At the r²SCAN level, the ordered SrTe₀.₅Se₀.₅(101̄4) surface (R3̄m) shows a valence band maximum below the vacuum level of 4.57 eV.

According to r2SCAN+rVV10, a (100)-oriented surface of copper gold tantalum telluride (CuAu₂TaTe₄) (P4̄2m) has a valence band maximum below the vacuum level of 4.68 eV.

According to r²SCAN, the (001) surface of Hf(CN2)2 (Pbcn) has a valence band maximum below the vacuum level of 6.30 eV.

At the r²SCAN level, the Ca3 Si2 Te6(0001) surface (P3̄1c) shows a valence band maximum below the vacuum level of 4.30 eV.